DFT results

one Ag-for-Si substitution 1.5 Å deep in CoSi2(111) with Si termination, Ag relaxes off the site; rev-vdW-DF2 (remark: this method missed its lab check on pure metals; the thin clean slab is slightly more stable with its upper planes slid); Ag_Si defect formation energy with chemical potentials from solid Ag and solid Si: 1.56 eV; ΔE_seg (this site minus the equivalent site at 6.1 Å depth): -0.59 eV
Br in place of one Si atom 3.1 Å below the Si-terminated PtSi(011) surface, axes b < a < c; rev-vdW-DF2 (remark: this method missed its lab check on pure metals); substitutional formation energy E_f (μ_Br from gaseous HBr minus 1/2 H2, μ_Si from bulk solid Si): 3.29 eV; ΔE_seg (this site minus the equivalent site at 5.1 Å depth): 0.15 eV
Br in place of one N atom 4.3 Å below the TiN(100) surface; BEEF-vdW on rescaled rev-vdW-DF2 geometries (remark: the same calculation in rev-vdW-DF2 missed its lab check on pure metals); substitution energy (Br taken from gaseous HBr minus ½ H2, N returned to gaseous NH3 minus 3/2 H2): 6.36 eV
one P-for-Al substitution 2.9 Å deep in NiAl(100) with Al termination; BEEF-vdW on rescaled rev-vdW-DF2 geometries (remark: the same calculation in rev-vdW-DF2 missed its lab check on pure metals; the clean slab may be magnetic); E_form(P_Al) with respect to PH3(g) − 3/2 H2(g) and solid Al: 1.19 eV